Simulation summary

Q: What does PBEsol+SOC give for Ti₂Si (space group Immm, #71)?
A: The density of states within about 0.2 eV of the Fermi energy is 0.745 states/eV per atom and the mean Fermi speed is 2.651 10⁵ m/s.

Task: estimate the r²SCAN result for YZr₂N₃ (space group I4/mmm, #139).
Answer: density of states within about 0.2 eV of the Fermi energy 0.260 states/eV per atom, intraband plasma frequency ωp (isotropic average) 6.278 eV, ħω_p,ab 6.709 eV, c-axis Drude plasma frequency 5.313 eV, ρ0λ averaged over transport directions 11.37 10⁻¹⁶ Ω m² and ρ0λ within the basal plane 10.22 10⁻¹⁶ Ω m²